Computed values

Calculations on MnAl3 (P4_2/mnm) with PBEsol yield a density of states within about 0.4 eV of the Fermi level of 0.390 states/eV per atom, a spin polarisation near the Fermi level of 28.20 %, a shear modulus (Hill average) of 70.37 GPa, a Young's modulus (Hill average) of 174.0 GPa, an elastic constant C11 of 196.3 GPa and an elastic constant C12 of 63.91 GPa.
Calculations on the (010) surface of Au3In2Bi (Cmcm) (11.5 Å film) with HSE06 yield a density of states within about 0.2 eV of the Fermi level of 0.301 states/eV per atom.
With r2SCAN, we obtain for Zn2SiO5 (Imm2) a lattice constant a of 7.685 Å, a lattice constant b of 11.12 Å and a lattice constant c of 5.079 Å.
Calculations on the (001) facet of Sn2HgS3 (I4/mmm) (17.7 Å film) with PBEsol yield a surface energy of 0.31 J/m².
With HSE06, we obtain for a Sn dopant on a Ga site (Sn_Ga) in In3GaAs4 (P3m1) (1 in 4) a calculated gap between filled and empty levels of 0.000 eV.
With WC, we obtain for a N dopant on a C site (N_C) (next to 2 Tc and 4 U) in UTcC2 (Pnma) (12.5% N) a density of states within about 0.4 eV of the Fermi level of 1.276 states/eV per atom.
With PBEsol, we obtain for HgMgZn2Te4 (Pm) a longitudinal speed of sound in a polycrystal of 3.389 km/s, a transverse speed of sound in a polycrystal of 1.718 km/s and an elastic Debye temperature of 183.1 K.
With r2SCAN, we obtain for Sr8Mg4In12Al15Cd (I-4m2) a density of states within about 0.4 eV of the Fermi level of 0.248 states/eV per atom.
With HSE06, we obtain for ZrTiN2 (P-3m1) a calculated band gap of 0.00 eV.
With rVV10, we obtain for a thin film exposing the (100) face of K2CdSiTe4 (about 13 Å thick (on the ordered crystal's own axes), with S for the outermost Te) an electron affinity of 3.66 eV.
With r2SCAN, we obtain for the (100) facet of Cr3Al4 (I4/mmm) (6.0 Å film) (remark: doubtful: the cells may be in different spin or electronic states, so their differences needn't come from the stated change) a density of states within about 0.2 eV of the Fermi level of 0.640 states/eV per atom and a spin polarisation near the Fermi level of -0.70 %.
With PBEsol, we obtain for a neutral N vacancy (next to 4 Sc) in CaSc2SiN4 (Cmcm) (48-atom cell) a calculated widest gap near the Fermi level of 0.903 eV and a calculated gap between filled and empty levels of 0.000 eV.
With r²SCAN+rVV10, we obtain for the (11-20) facet of MoMnGaC (P-3m1) (7.4 Å film) a net moment of 0.74 μB per atom.
Calculations on Ru substituting for Ti in L12 TiAl3 (Pm-3m) (11.1% Ru) with r²SCAN+SOC yield a density of states within about 0.4 eV of the Fermi level of 0.502 states/eV per atom.
With AM05, we obtain for a Hf dopant on a Bi site (Hf_Bi) in SrAgBiSe3 (P2_1/m) (1 in 4) (remark: doubtful) a net spin moment of the cell of 0.287 μB and a largest spin moment on one atom of 0.122 μB.
Calculations on neutral Bi on the Sn site (Bi_Sn) (site 1 of 2) in Pd12Sn3Bi (P4/mmm) (32-atom cell) with r2SCAN yield a density of states within about 0.4 eV of the Fermi level of 0.357 states/eV per atom.
With PBEsol, we obtain for the (100) surface of V8Ni (I4/mmm) (17.4 Å film) a mean distance to the nearest neighbour of 2.496 Å, a distance between the film's outermost nuclei of 15.85 Å and a shortest distance between two atoms of 2.399 Å.
Calculations on the (010) facet of Sr2PtZn (Amm2) (8.9 Å film) with r2SCAN yield a mean distance to the nearest neighbour of 2.796 Å, a distance between the film's outermost nuclei of 6.959 Å and a shortest distance between two atoms of 2.516 Å.
Calculations on a neutral Te vacancy (site 3 of 7) in Mg2CdHg4Te7 (R3m) (42-atom cell, from the pure elements) with PBEsol (remark: doubtful: it relaxed to a cell whose proportions differ from the given one's by over 8%) yield a defect formation energy of 1.37 eV.
With PBEsol, we obtain for the (010) surface of Zr3Ru2Si4 (C2/m) (6.0 Å film) a work function of 4.33 eV.
With PBEsol, we obtain for PoGa2Se4 (I4/m) a volume of 25.8 Å³ per atom.
With MS-PBEl, we obtain for the neutral Mg vacancy (V_Mg) (12-fold site) in Mg2Rh (Cmcm) (36-atom cell, Mg-rich) (remark: doubtful: it includes the strain energy of another functional's geometry) a defect formation energy of 0.72 eV.
With r2SCAN, we obtain for the (010) facet of Pb2CdS2Se (P1) (4.2 Å film) a surface energy of 0.22 J/m².
Calculations on the neutral Al vacancy (V_Al) (site 2 of 6) in Al6P2As3Sb (Pmm2) (24-atom cell) with PBEsol yield a mean outward shift of the defect site's first shell of neighbours of -0.141 Å and a largest shift of a host atom of 0.200 Å.
Calculations on Cs2ZnSnTe3Se (Cm) with GAM yield a mean electron mass of 0.57 electron masses.
Calculations on a neutral native Ga interstitial (Ga_i) in Ba6GaSb2 (P31m) (27-atom cell, from the pure elements) with HSE06 (remark: doubtful: it includes the strain energy of another functional's geometry) yield a defect formation energy of -0.61 eV.
With r²SCAN+SOC, we obtain for the (110) facet of Ti2TaMo3 (P4mm) (4.4 Å film) a density of states within about 0.2 eV of the Fermi level of 1.252 states/eV per atom.
Calculations on Y2PtTe (R-3m) with PBEsol yield a density of states within about 0.2 eV of the Fermi level of 0.574 states/eV per atom and a mean Fermi velocity of 3.568 10⁵ m/s.
Calculations on HfSi (Fm-3m) with r2SCAN yield a density of states within about 0.4 eV of the Fermi level of 0.242 states/eV per atom.
With r2SCAN, we obtain for a Cd dopant on an In site (Cd_In) in MgAg2InF7 weberite (1 in 4) a net spin moment of the cell of 1 μB and a largest spin moment on one atom of 0.315 μB.
Calculations on InGeS3 (C2/m) with MACE-MPA-0+D3(BJ) (machine-learned potential) yield a volume of 23.0 Å³ per atom.
With r2SCAN, we obtain for the (101) facet of Ti3WIr2 (P4/mmm) (8.8 Å film) a mean distance to the nearest neighbour of 2.579 Å, a distance between the film's outermost nuclei of 7.590 Å and a shortest distance between two atoms of 2.476 Å.